DFT results

When the iron-oxygen pair (FeGa–ON) in GaN (charge +1, spin 5/2, about Cs symmetry, nucleus: Ga with 4 N at 1.94 to 1.95 Å, 3.2 Å from the atom with the most spin) is calculated with PBEsol on HSE06 geometries (remark: the isotropic part lacks core polarization), the Fermi contact term for ⁶⁹Ga is 9.10 MHz and the ⁶⁹Ga anisotropic hyperfine parameter b (A∥ = a + 2b) is 1.70 MHz.